Formula & Functional & Electrical sheet resistance [Ω/sq] & Surface concentration of electrically active dopant [10¹⁹ cm⁻³] \\
\hline
35 nm of Si with 6×10²⁰ cm⁻³ P on 2×10¹⁷ cm⁻³ B, after 0.001 s at 1250 °C & PBEsol & 134 & 40.5 \\